First-principles data

We ran GFN1-xTB (tight binding) on bronze-phase TiO2 (ε_biax = -0.8% in the (001) plane) and found that its energy relative to the unstrained cell is 1.303 meV/atom and its mean in-plane stress, positive in tension is -2.498 GPa.

When Si4CGe3 [Pm, no. 6] (+3.6% strain applied along the [001] axis) is calculated with GFN1-xTB (tight binding), the energy relative to the unstrained cell is 11.95 meV/atom and the uniaxial stress, positive in tension is 5.188 GPa.

When Ga4SbAs2P [P-42m, no. 111] (ε_biax = +1% in the (001) plane) is calculated with PET-OMAD-S (machine-learned potential), the energy relative to the unstrained cell is 1.375 meV/atom and the mean in-plane stress, positive in tension is 0.931 GPa.

We ran PET-OMat-S (machine-learned potential) on MnN2O6 [Pa-3, no. 205] (+2% strain applied along the [111] axis) and found that its energy relative to the unstrained cell is 0.762 meV/atom and its uniaxial stress, positive in tension is 0.927 GPa.

We ran DFT (PBEsol) on TaNbP2 [Imm2, no. 44] ((100) in-plane biaxial strain of +3%, no out-of-plane cell relaxation) and found that its energy relative to the unstrained cell is 37.43 meV/atom and its mean in-plane stress, positive in tension is 12.26 GPa.

When B8 BaO (-0.8% strain applied along the [1-100] axis) is calculated with rigid-ion Morse (force field), the energy relative to the unstrained cell is 0.208 meV/atom and the uniaxial stress, positive in tension is -0.393 GPa.

When CoNi3Ge4 [Pm, no. 6] ((001) in-plane biaxial strain of -3.6%, no out-of-plane cell relaxation) is calculated with PET-OMat-S (machine-learned potential), the energy relative to the unstrained cell is 41.25 meV/atom and the mean in-plane stress, positive in tension is -14.87 GPa.

When α-quartz SiO2 [P3221] (+1.5% biaxial strain in the (11-20) plane) is calculated with non-SCC DFTB (tight binding), the energy relative to the unstrained cell is 1.213 meV/atom and the mean in-plane stress, positive in tension is 1.074 GPa.